Simulation summary

Calculations on V(Au)^{×} in rhombohedral Ni4AuCuSn2 (R-3m, #166) (32-atom supercell) with DFT (PBE) yield a density of states N(E) averaged over approximately EF ± 0.4 eV of 0.555 states/eV per atom. Calculations on a 2D sheet of monoclinic Sb2SSeTe (Pm, #6) (1-layer) with HSE06@PBE (remark: doubtful) yield an ionization potential of 5.34 eV. With PET-OMat-S+D3(BJ) (machine-learned potential), we obtain for P substituting for S (site 2 of 3) in SnSSe (P3m1) (1 in 12) a ΔE_sub of 1.67 eV. Calculations on a sheet of InBr3 (C2/m) (1 layer) with r²SCAN+D3(BJ) yield an ionization potential of 7.65 eV. With DFT (PBE), we obtain for Pd(Pt)^{×} in orthorhombic Co2PtPd (Cmmm, #65) (32-atom supercell) an average outward breathing displacement of the defect's nearest neighbours of 0.002 Å and a largest displacement of a host atom of 0.011 Å. Calculations on monoclinic Al3In2As3Sb2 (Cm, #8) with DFT (PBEsol) yield a mean atomic volume of 27.3 Å3/atom. Calculations on CsCl-type NiMn(110) (12.2 Å thin film) with DFT (PBEsol) yield a density of states N(E) averaged over approximately EF ± 0.2 eV of 0.637 states/eV per atom, a spin polarization P close to the Fermi level of -32.69 % and a max. atomic spin moment ms of 3.671 Bohr magnetons. With DFT (PBEsol), we obtain for Bi(Mo) in hexagonal Mg2MoN2Cl (P-6m2, #187) (site fraction 1/4) a unit cell dimension a of 3.178 Å, a lattice parameter c of 9.451 Å, an avg. dopant–NN distance (6 neighbors) of 2.425 Å and a relative change in volume per atom of 5.510 %.